DFT results

crystal & space group & case & method & calculated band gap [eV] \\
\hline
Ba3PtO4 & I4/mmm & +1% biaxial strain in the (001) plane, other dimensions held & DD-r2SCANH & 3.71 \\
LiVN₂ & I4̄2d & - & DSH & 2.50 \\